When cubic TiTaRu2 (Fm-3m) is calculated with PBE, the average electron speed at the Fermi level is 3.420 10⁵ m/s, the isotropic shear modulus μ (Hill approximation) is 73.18 GPa, the Young's modulus (Voigt–Reuss–Hill average) is 198.8 GPa, the C11 is 308.8 GPa, the C12 is 196.4 GPa and the C44 is 87.29 GPa.

When hexagonal Zr2V (P-6m2) is calculated with revPBE (remark: doubtful), the average electron speed at the Fermi level is 2.523 10⁵ m/s.

We ran PBE on CsCl-type RhMg (Pm-3m) and found that its average electron speed at the Fermi level is 6.058 10⁵ m/s.

When cubic GdIn (Pm-3m) (on the lattice of CaIn) is calculated with PBEsol+SOC, the average electron speed at the Fermi level is 2.206 10⁵ m/s and the largest atomic spin magnetic moment is 6.877 Bohr magnetons.

When cubic Pd2AgLi (Fm-3m) is calculated with LDA, the average electron speed at the Fermi level is 3.282 10⁵ m/s.

We ran PBE on rhombohedral InAlNSb (R3m) (remark: doubtful) and found that its average electron speed at the Fermi level is 4.076 10⁵ m/s.

We ran AM05 on NiAs-type scandium monotelluride (+1% biaxial strain in the (0001) plane) (remark: doubtful) and found that its average electron speed at the Fermi level is 3.459 10⁵ m/s.

We ran PBEsol on L12 LuAl3 (remark: doubtful) and found that its average electron speed at the Fermi level is 7.365 10⁵ m/s.

When cubic bismuth (Pm-3m) (at 10 GPa) is calculated with LAK, the average electron speed at the Fermi level is 18.58 10⁵ m/s.

When cubic ordered In0.5Al0.5 (Pm-3m) is calculated with PBEsol (remark: doubtful), the average electron speed at the Fermi level is 14.42 10⁵ m/s.

When Ag2CuSn (P3m1) is calculated with SCAN (remark: doubtful), the average electron speed at the Fermi level is 9.412 10⁵ m/s.

When rhombohedral NiCuAl2 (R3m) is calculated with PBE (remark: doubtful), the average electron speed at the Fermi level is 4.998 10⁵ m/s.

We ran PBE on orthorhombic TaSiCSn (Pmm2) (-0.5% uniaxial strain along [001]) (remark: doubtful) and found that its average electron speed at the Fermi level is 3.081 10⁵ m/s.

We ran PBE on hcp zinc (P63/mmc) (at 10 GPa) (remark: doubtful) and found that its average electron speed at the Fermi level is 14.26 10⁵ m/s.

We ran PBEsol on rhombohedral La2NP (R-3m) (-1.5% biaxial strain in the (0001) plane) and found that its average electron speed at the Fermi level is 3.575 10⁵ m/s.

We ran PBE on hexagonal Mn2OTe (P-6m2) and found that its average electron speed at the Fermi level is 2.458 10⁵ m/s and its largest atomic spin magnetic moment is 3.924 Bohr magnetons.

When hexagonal niobium nitride (P63/mmc) (on the lattice of HfN) is calculated with PBEsol (remark: doubtful), the average electron speed at the Fermi level is 4.963 10⁵ m/s.

When rhombohedral InGaNSb (R3m) (+2.4% biaxial strain in the (0001) plane, other dimensions held) is calculated with PBE (remark: doubtful), the average electron speed at the Fermi level is 3.961 10⁵ m/s.

When trigonal GaSi2 (P-3m1) is calculated with r2SCAN, the average electron speed at the Fermi level is 13.21 10⁵ m/s.

When rhombohedral AgIn (R-3m) (+3% biaxial strain in the (0001) plane) is calculated with r2SCAN+rVV10 (remark: doubtful), the average electron speed at the Fermi level is 11.98 10⁵ m/s.

When In (I4/mmm) is calculated with WC (remark: doubtful), the average electron speed at the Fermi level is 14.46 10⁵ m/s.

We ran PBEsol on trigonal IrCo2Ni (P3m1) and found that its average electron speed at the Fermi level is 2.680 10⁵ m/s, its spin polarization near the Fermi level is -25.99 % and its largest atomic spin magnetic moment is 1.818 Bohr magnetons.

We ran r2SCAN on CoTi (Pm-3m) (at 6 GPa) (remark: doubtful) and found that its average electron speed at the Fermi level is 3.101 10⁵ m/s.

When monoclinic MnFeCo2 (P2/m) (+1% uniaxial strain along [100]) is calculated with PBE, the average electron speed at the Fermi level is 2.722 10⁵ m/s, the spin polarization near the Fermi level is -6.60 %, the largest atomic spin magnetic moment is 2.658 Bohr magnetons, the energy relative to the unstrained structure is 0.851 meV/atom and the tension-positive uniaxial stress is 2.453 GPa.